Calculated properties

underdense amorphous InGaZnO₄ of density 5.24 g/cm³, Ga atom (neighbours O at 1.87, 1.90, 1.90, 1.94 and 1.98 Å; nearest metal Ga at 2.69 Å; 4.98 Å from the defect) at an O vacancy holding one H (charge 0; as H on metal; the missing O was bonded to 1 In, 1 Ga and 1 Zn; nearest metals Ga at 1.9 Å, Zn at 2.3 Å, In at 2.3 Å, Zn at 2.7 Å and In at 3.2 Å) by LAK on r2SCAN geometries (remark: not checked against measurements; a learned potential made the glass; it may ionize in a larger cell; the isotropic part lacks core polarization; this form is never the stable one in HSE06) => ⁶⁹Ga isotropic hyperfine coupling constant 70.3 MHz, ⁶⁹Ga principal hyperfine coupling (smallest in magnitude) 67.2 MHz, principal value of A(⁶⁹Ga) with the second-largest magnitude 67.5 MHz, principal ⁶⁹Ga hyperfine coupling constant of largest magnitude 76.2 MHz